1. amorphous InGaZnO4 generated with a cooling rate of 270 K/ps, O atom (bonded to 1 Ga and 3 Zn; 3.45 Å from the defect) at interstitial H (charge +1; as a hydroxyl; nearest metals In at 2.5 Å, Zn at 2.5 Å, Zn at 2.7 Å, Zn at 2.7 Å and In at 2.7 Å): LAK on r2SCAN geometries (remark: such values missed their lab check; a learned potential made the glass) oxygen-17 quadrupolar coupling C_Q -2.80 MHz